Simulation summary

LAK with a full core hole on r²SCAN geometries run on amorphous phase of In-Ga-Zn-O with 1:4:1 cation stoichiometry, O atom (of a hydroxyl; neighbours Ga at 1.86 Å (which has 4 O), Zn at 2.02 Å (5 O); H at 0.969 Å; 0.97 Å from the defect) at interstitial H (charge +1; as a hydroxyl; nearest metals Ga at 2.3 Å, Zn at 2.5 Å, Ga at 2.5 Å, Ga at 2.5 Å and Zn at 2.8 Å), spectral broadening 1 eV, measured ZnO peak used as the energy calibration standard (remark: such values missed their lab check; a learned potential made the glass) finished: onset of the O K-edge absorption (where the cross-section reaches 0.25 Mb) = 534.05 eV, centroid of the O K-edge absorption (over 528 to 548 eV) = 539.51 eV, peak energy of the O K-edge absorption (1st of 3 peaks) = 536.0 eV, peak energy of the O K-edge absorption (2nd of 3 peaks) = 539.5 eV, peak energy of the O K-edge absorption (3rd of 3 peaks) = 543.2 eV
LAK with a full core hole on r²SCAN geometries run on amorphous phase of In-Ga-Zn-O with 2:2:1 cation stoichiometry, O atom (neighbours Ga at 1.85 Å (which has 4 O), Ga at 1.87 Å (4 O), In at 2.05 Å (5 O)), pristine, quenched model 8, 1 eV broadening, energies calibrated against the measured ZnO peak (remark: such values missed their lab check; a learned potential made the glass) finished: onset of the O K-edge absorption (where the cross-section reaches 0.25 Mb) = 532.15 eV, centroid of the O K-edge absorption (over 528 to 548 eV) = 539.16 eV, peak energy of the O K-edge absorption (1st of 3 peaks) = 533.9 eV, peak energy of the O K-edge absorption (2nd of 3 peaks) = 537.4 eV, peak energy of the O K-edge absorption (3rd of 3 peaks) = 547.0 eV
r²SCAN with half a core hole run on amorphous In-Ga-Zn oxide (In:Ga:Zn = 3:2:1), O atom (neighbours Ga at 2.00 Å (which has 5 O), In at 2.06 Å (6 O), In at 2.11 Å (6 O), In at 2.20 Å (6 O)), defect-free, quenched sample 2, 1 eV broadening, energy scale calibrated to ZnO's measured peak (remark: such values missed their lab check; a learned potential made the glass) finished: onset of the O K-edge absorption (where the cross-section reaches 0.25 Mb) = 532.16 eV, centroid of the O K-edge absorption (over 528 to 548 eV) = 538.93 eV, peak energy of the O K-edge absorption (1st of 2 peaks) = 533.6 eV, peak energy of the O K-edge absorption (2nd of 2 peaks) = 538.9 eV
r²SCAN with a full core hole run on non-crystalline In-Zn oxide of metal composition In:Zn = 1:3, mean spectrum of 8 random O atoms, pristine, quenched model 6, 1 eV broadening, energies calibrated against the measured ZnO peak (remark: such values missed their lab check; a learned potential made the glass) finished: onset of the O K-edge absorption (where the cross-section reaches 0.25 Mb) = 531.74 eV, centroid of the O K-edge absorption (over 528 to 548 eV) = 538.38 eV, peak energy of the O K-edge absorption (the only peak) = 534.1 eV
r²SCAN with a full core hole run on amorphous phase of In-Ga-Zn-O with 2:3:1 cation stoichiometry, mean spectrum of 8 random O atoms, pristine, quenched model 6, 1 eV broadening, energies calibrated against the measured ZnO peak (remark: such values missed their lab check; a learned potential made the glass) finished: onset of the O K-edge absorption (where the cross-section reaches 0.25 Mb) = 532.22 eV, centroid of the O K-edge absorption (over 528 to 548 eV) = 538.49 eV, peak energy of the O K-edge absorption (the only peak) = 535.0 eV
LAK with a full core hole on r²SCAN geometries run on amorphous InGaZnO4 of low density (4.75 g/cm³), O atom (neighbours Ga at 1.80 Å (which has 4 O), Ga at 1.86 Å (4 O), Ga at 2.27 Å (4 O); 2.59 Å from the defect) at an O vacancy (charge 0; the missing O was bonded to 2 In and 1 Ga; nearest metals Ga at 1.4 Å, In at 2.0 Å, In at 2.0 Å, Ga at 3.1 Å and Zn at 3.1 Å), 1 eV broadening, energy scale calibrated to ZnO's measured peak (remark: such values missed their lab check; a learned potential made the glass) finished: onset of the O K-edge absorption (where the cross-section reaches 0.25 Mb) = 531.47 eV, centroid of the O K-edge absorption (over 528 to 548 eV) = 538.18 eV, peak energy of the O K-edge absorption (1st of 2 peaks) = 534.2 eV, peak energy of the O K-edge absorption (2nd of 2 peaks) = 537.2 eV
r²SCAN with half a core hole run on amorphous phase of In-Ga-Zn-O with 10:1:1 cation stoichiometry, O atom (neighbours In at 2.14 Å (which has 5 O), In at 2.15 Å (5 O), In at 2.17 Å (7 O), In at 2.18 Å (6 O)), sample from quench run 6, no defects, structurally rearranged to lower energy, line broadening of 1 eV, absolute energy scale set by the measured peak of ZnO (remark: such values missed their lab check; a learned potential made the glass) finished: onset of the O K-edge absorption (where the cross-section reaches 0.25 Mb) = 531.80 eV, centroid of the O K-edge absorption (over 528 to 548 eV) = 538.49 eV, peak energy of the O K-edge absorption (1st of 2 peaks) = 533.7 eV, peak energy of the O K-edge absorption (2nd of 2 peaks) = 537.2 eV
LAK with a full core hole on r²SCAN geometries run on amorphous In-Ga oxide (In:Ga = 1:1), O atom (neighbours Ga at 1.95 Å (which has 6 O), Ga at 2.00 Å (5 O), Ga at 2.02 Å (5 O), In at 2.33 Å (6 O)), defect-free, quenched sample 5, 1 eV broadening, energy scale calibrated to ZnO's measured peak (remark: such values missed their lab check; a learned potential made the glass) finished: onset of the O K-edge absorption (where the cross-section reaches 0.25 Mb) = 532.61 eV, centroid of the O K-edge absorption (over 528 to 548 eV) = 538.74 eV, peak energy of the O K-edge absorption (1st of 3 peaks) = 534.8 eV, peak energy of the O K-edge absorption (2nd of 3 peaks) = 537.0 eV, peak energy of the O K-edge absorption (3rd of 3 peaks) = 540.1 eV
r²SCAN with half a core hole run on amorphous phase of In-Ga-Zn-O with 1:3:6 cation stoichiometry, O atom (neighbours Ga at 1.83 Å (which has 4 O), Zn at 2.03 Å (4 O), In at 2.10 Å (6 O)), pristine, quenched model 7, 1 eV broadening, energies calibrated against the measured ZnO peak (remark: such values missed their lab check; a learned potential made the glass) finished: onset of the O K-edge absorption (where the cross-section reaches 0.25 Mb) = 532.14 eV, centroid of the O K-edge absorption (over 528 to 548 eV) = 538.64 eV, peak energy of the O K-edge absorption (1st of 3 peaks) = 534.6 eV, peak energy of the O K-edge absorption (2nd of 3 peaks) = 537.8 eV, peak energy of the O K-edge absorption (3rd of 3 peaks) = 545.2 eV
LAK with a full core hole on r²SCAN geometries run on amorphous phase of In-Ga-Zn-O with 3:1:1 cation stoichiometry, mean spectrum of 8 random O atoms, pristine, quenched model 7, 1 eV broadening, energies calibrated against the measured ZnO peak (remark: such values missed their lab check; a learned potential made the glass) finished: onset of the O K-edge absorption (where the cross-section reaches 0.25 Mb) = 531.81 eV, centroid of the O K-edge absorption (over 528 to 548 eV) = 538.49 eV, peak energy of the O K-edge absorption (the only peak) = 533.9 eV
LAK with a full core hole on r²SCAN geometries run on non-crystalline In-Zn oxide of metal composition In:Zn = 5:1, mean spectrum of 56 random O atoms, defects: none, broadening: 1 eV, energy calibration: ZnO peak (expt.) (remark: such values missed their lab check; a learned potential made the glass) finished: onset of the O K-edge absorption (where the cross-section reaches 0.25 Mb) = 531.38 eV, centroid of the O K-edge absorption (over 528 to 548 eV) = 538.25 eV, peak energy of the O K-edge absorption (1st of 2 peaks) = 533.3 eV, peak energy of the O K-edge absorption (2nd of 2 peaks) = 537.8 eV
LAK with a full core hole on r²SCAN geometries run on amorphous In-Ga-Zn oxide (In:Ga:Zn = 1:3:2), O atom (neighbours Ga at 1.87 Å (which has 4 O), Ga at 1.88 Å (4 O), In at 2.16 Å (5 O); 2.72 Å from the defect) at an O vacancy (charge +2; the missing O was bonded to 2 In and 1 Ga; nearest metals In at 2.2 Å, Ga at 2.8 Å, In at 3.0 Å, Zn at 3.2 Å and Ga at 3.3 Å), 1 eV broadening, energy scale calibrated to ZnO's measured peak (remark: such values missed their lab check; a learned potential made the glass) finished: onset of the O K-edge absorption (where the cross-section reaches 0.25 Mb) = 531.99 eV, centroid of the O K-edge absorption (over 528 to 548 eV) = 538.21 eV, peak energy of the O K-edge absorption (1st of 2 peaks) = 535.3 eV, peak energy of the O K-edge absorption (2nd of 2 peaks) = 540.5 eV